| formula | method | ΔEv (film relative to the substrate) [eV] | ΔEc (film relative to the substrate) [eV] |
|---|---|---|---|
| MgWO4 (110)/BaTiF6 (01-12) heterostructure | r2SCAN+rVV10 with HSE06 band edges | 2.90 | 1.08 |